Crystal & Case & Theory & Remark & Result \\
\hline
a-SiO2 (4.1 OH/nm²) & reaction O-H* + Hf(MeCp)2Me(OMe) → O-Hf(MeCp)2(OMe)* + CH4 (Hf(MeCp)2Me(OMe) = methoxo(methyl)bis(methylcyclopentadienyl)hafnium) at a full inhibitor layer of bis(dimethylamino)dimethylsilane (bound by SiMe2(NMe2)2 + H* → SiC4H12N* + C2H7N; 2.1 per nm²), less one molecule per cell,, in-plane cell area 1.45 nm², pressure of the gas 10 Pa & transition-state theory on r2SCAN+rVV10 & not checked against measurements; one patch of a glass that a learned potential made; the reference layer relaxed to a lower form; the slab has a lower form; with estimated vibrations & log10 of the prefactor of the reaction from the adsorbed state in s⁻¹ (250 °C) 11.2; log10 of the rate constant of the reaction from the adsorbed state in s⁻¹ (250 °C) 1.4 \\
amorphous HfO2 with 6.7 OH per nm² & reaction [CH3O3S]* + Hf(NMe2)4 → NMe2* + [CH3O3S]Hf(NMe2)3* (Hf(NMe2)4 = tetrakis(dimethylamido)hafnium) at a full inhibitor layer of methanesulfonic acid (bound by MeSO3H + OH* → CH3SO3* + H2O; 4.2 per nm²), less one molecule per cell,, 1.19 nm² cell, gas at 10 Pa & transition-state theory on r2SCAN+rVV10 & not checked against measurements; from a constrained structure, not a true saddle; one patch of a glass that a learned potential made; the reference layer relaxed to a lower form; with estimated vibrations & log10 of the prefactor of the reaction from the adsorbed state in s⁻¹ (250 °C) 7.9; log10 of the rate constant of the reaction from the adsorbed state in s⁻¹ (250 °C) 0.6 \\
amorphous Si3N4 film surface with NH2 and NH site densities of 4.3 and 4.3 nm⁻², respectively & reaction N-H* + Ru(EtCp)(dmpd) → N-Ru(dmpd)* + EtCpH (Ru(EtCp)(dmpd) = (2,4-dimethylpentadienyl)(ethylcyclopentadienyl)ruthenium) at a full inhibitor layer of acetylacetone (enol) (bound by Hacac + NH2* → C5H7O2* + NH3; 3.4 per nm²), in-plane cell area 1.16 nm², pressure of the gas 10 Pa & transition-state theory on r2SCAN+rVV10 & not checked against measurements; from a constrained structure, not a true saddle; its edge-sharing tetrahedra may be unusually reactive; one patch of a glass that a learned potential made; the slab has a lower form; with estimated vibrations & log10 of the prefactor of the reaction from the adsorbed state in s⁻¹ (250 °C) 12.4; log10 of the rate constant of the reaction from the adsorbed state in s⁻¹ (250 °C) -77.8 \\
bare W(110) surface & reaction [C2H6N]* + AlMe2(OiPr) → Me* + [C2H6N]AlMe(OiPr) (AlMe2(OiPr) = isopropoxodimethylaluminium) at a full inhibitor layer of bis(dimethylamino)dimethylsilane (bound by SiMe2(NMe2)2 → SiC4H12N* + C2H6N*; 1.3 per nm²), in-plane cell area 1.48 nm², pressure of the gas 10 Pa & transition-state theory on r2SCAN+rVV10 & not checked against measurements; from a constrained structure, not a true saddle; the top may be a constrained point on the way into the layer; with estimated vibrations & log10 of the prefactor of the reaction from the adsorbed state in s⁻¹ (250 °C) 12.1; log10 of the rate constant of the reaction from the adsorbed state in s⁻¹ (250 °C) -0.4 \\
bare Cu(111) surface & reaction [Cl]* + Ru(EtCp)2 → EtCp* + [Cl]Ru(EtCp) (Ru(EtCp)2 = bis(ethylcyclopentadienyl)ruthenium) at a full inhibitor layer of trichloro(propyl)silane (bound by Si(nPr)Cl3 → SiC3H7Cl2* + Cl*; 2.0 per nm²), less one molecule per cell,, in-plane cell area 1.48 nm², pressure of the gas 10 Pa & transition-state theory on r2SCAN+rVV10 & not checked against measurements; a lower path may exist; from a constrained structure, not a true saddle; the products lie above the transition state; with estimated vibrations & log10 of the prefactor of the reaction from the adsorbed state in s⁻¹ (250 °C) 13.9; log10 of the rate constant of the reaction from the adsorbed state in s⁻¹ (250 °C) -10.7 \\
bare Ru(0001) surface & reaction Ru(dmbd)(CO)3 → Ru(dmbd)(CO)2* + CO* (Ru(dmbd)(CO)3 = tricarbonyl(2,3-dimethylbutadiene)ruthenium) at a full inhibitor layer of aniline (bound by aniline → C6H6N* + ½ H2; 1.9 per nm²), in-plane cell area 1.57 nm², pressure of the gas 10 Pa & transition-state theory on r2SCAN+rVV10 & not checked against measurements; from a constrained structure, not a true saddle; the rate leaves out the wait in a deeper state, so may be far too fast; the top may be a constrained point on the way into the layer; with estimated vibrations & log10 of the prefactor of the reaction from the adsorbed state in s⁻¹ (250 °C) 12.1; log10 of the rate constant of the reaction from the adsorbed state in s⁻¹ (250 °C) 8.4 \\
TiN(100) (clean surface) & reaction [C2H5O]* + Ru(dmbd)(CO)3 → [C2H5O]Ru(dmbd)(CO)2* + CO (Ru(dmbd)(CO)3 = tricarbonyl(2,3-dimethylbutadiene)ruthenium) at a full inhibitor layer of ethanol (bound by EtOH → C2H5O* + ½ H2; 6.7 per nm²), less one molecule per cell,, in-plane cell area 1.78 nm², pressure of the gas 10 Pa & transition-state theory on r2SCAN+rVV10 & not checked against measurements; a higher saddle may lie on the way; an unconfirmed saddle; its electronic state is in doubt; with estimated vibrations & log10 of the prefactor of the reaction from the adsorbed state in s⁻¹ (250 °C) 11.1; log10 of the rate constant of the reaction from the adsorbed state in s⁻¹ (250 °C) -13.5 \\
amorphous Al2O3 with 7.2 OH per nm² & reaction MoCl5 → MoCl4* + Cl* at a full inhibitor layer of methanesulfonic acid (bound by MeSO3H + OH* → CH3SO3* + H2O; 3.6 per nm²), less one molecule per cell,, 1.11 nm² cell, gas at 10 Pa & transition-state theory on r2SCAN+rVV10 & not checked against measurements; an unconfirmed saddle; one patch of a glass that a learned potential made; the slab has a lower form; with estimated vibrations & log10 of the prefactor of the reaction from the adsorbed state in s⁻¹ (400 °C) 11.1; log10 of the rate constant of the reaction from the adsorbed state in s⁻¹ (400 °C) 5.8 \\
bare Mo(110) & reaction Hthd → C11H19O2* + H* (by C-H scission; Hthd = 2,2,6,6-tetramethyl-3,5-heptanedione (enol)), 1.54 nm² cell, gas at 10 Pa & transition-state theory on r2SCAN+rVV10 & this method missed its lab check on sticking probabilities; with estimated vibrations & log10 of the prefactor of the reaction from the adsorbed state in s⁻¹ (250 °C) 13.0; log10 of the rate constant of the reaction from the adsorbed state in s⁻¹ (250 °C) 7.3 \\
model native oxide of W: a-WO3, 4.1 OH nm⁻² & reaction Ru(EtCp)2 → C14H17Ru* + H* (by C-H scission; Ru(EtCp)2 = bis(ethylcyclopentadienyl)ruthenium), in-plane cell area 1.46 nm², pressure of the gas 10 Pa & transition-state theory on r2SCAN+rVV10 & this method missed its lab check on sticking probabilities; a higher saddle may lie on the way; an unconfirmed saddle; an upper limit; one patch of a glass that a learned potential made; with estimated vibrations & log10 of the prefactor of the reaction from the adsorbed state in s⁻¹ (250 °C) 12.8; log10 of the rate constant of the reaction from the adsorbed state in s⁻¹ (250 °C) -2.9 \\
native copper oxide modeled as Cu2O(100) with 5.6 bridging OH nm⁻² & reaction butanal → C4H7O* + H* (by C-H scission), in-plane cell area 1.43 nm², pressure of the gas 10 Pa & transition-state theory on r2SCAN+rVV10 & this method missed its lab check on sticking probabilities; with estimated vibrations & log10 of the prefactor of the reaction from the adsorbed state in s⁻¹ (250 °C) 11.7; log10 of the rate constant of the reaction from the adsorbed state in s⁻¹ (250 °C) -1.6 \\
a-TiO2 (4.1 OH/nm²) & reaction O-H* + HfCl4 → O-HfCl3* + HCl at a full inhibitor layer of butanethiol (bound by BuSH + OH* → C4H9S* + H2O; 2.7 per nm²), less one molecule per cell,, in-plane cell area 1.46 nm², pressure of the gas 10 Pa & transition-state theory on r2SCAN+rVV10 & not checked against measurements; an unconfirmed saddle; one patch of a glass that a learned potential made; with estimated vibrations & log10 of the prefactor of the reaction from the adsorbed state in s⁻¹ (250 °C) 13.1; log10 of the reaction probability per collision (250 °C) 0.0 \\